DFT results

* aluminum nitride, substitutional nickel impurity at the aluminum site (Ni_Al), charge -1, spin 1, about Cs symmetry, nucleus: Al with 4 N at 1.89 to 1.90 Å, 4.95 Å from the atom with the most spin: r²SCAN on HSE06 geometries (remark: the isotropic part lacks core polarization) isotropic ²⁷Al hyperfine coupling a 1.96 MHz, axial ²⁷Al hyperfine coupling b (A∥ = a + 2b) 0.36 MHz
* sapphire (alumina), silver interstitial defect (Ag_i), charge +2, spin 1/2, about Ci symmetry, nucleus: Al with 6 O at 1.79 to 2.10 Å, 2.3 Å from the atom with the most spin, mean of 2 alike: HSE06 (remark: the isotropic part lacks core polarization) isotropic ²⁷Al hyperfine coupling a -11.6 MHz, axial ²⁷Al hyperfine coupling b (A∥ = a + 2b) -0.33 MHz
* HfZrO4 [Pc], Al on Zr's site next to Ta on Hf's site, polar orthorhombic phase, Hf and Zr in alternate (001) planes, charge -1, spin 1/2, about C1 symmetry, nucleus: Al with 5 O at 1.82 to 2.06 Å, part of the defect, 3.86 Å from the atom with the most spin: r²SCAN on HSE06 geometries (remark: the isotropic part lacks core polarization) isotropic ²⁷Al hyperfine coupling a 0.14 MHz, axial ²⁷Al hyperfine coupling b (A∥ = a + 2b) 0.29 MHz